- YSi3 (I4/mmm): optB88-vdW (remark: doubtful: it includes the strain energy of another functional's geometry) ΔEf -0.26 eV/atom
- C6H8Cl2N2Ni (P2/c): LDA (remark: doubtful: it includes the strain energy of another functional's geometry) ΔEf -0.36 eV/atom
- LiPd2In (Fm-3m): GGA-PBEsol ΔEf -0.59 eV/atom
- CuPtNiGa (P4/nmm): mBEEF (remark: doubtful: it includes the strain energy of another functional's geometry) ΔEf -0.33 eV/atom
- Rh6PdCu (C2/m): LDA (remark: doubtful: it includes the strain energy of another functional's geometry) ΔEf 0.09 eV/atom
- K2CuAgHf2Se6 (Amm2): SevenNet-0 (machine-learned potential) ΔEf -1.09 eV/atom
- C6H6Al2F2O4 (P-1): SevenNet-0+D3(BJ) (machine-learned potential) ΔEf -1.03 eV/atom
- CuSeO3 (P2_1/m): r²SCAN (remark: doubtful: it includes the strain energy of another functional's geometry) ΔEf -0.47 eV/atom; vs expt.: CuSeO3 (orthorhombic, Pbca): formation enthalpy = -431.5 kJ/mol, or -0.8944 eV/atom (298 K)